Computed values

According to LDA, RP Ca₃Hf₂O₇ ((001) film at -2% biaxial strain, space group Cmc21, the ideal Ruddlesden-Popper cell's axes a ≤ b) (remark: not checked against measurements) has a mean polar displacement of Hf along a of 0.029 Å, a mean polar displacement of Hf along b of 0.029 Å, a mean polar displacement of Hf along c of 0.000 Å and an ionic polarization from formal charges of 12.1 μC/cm².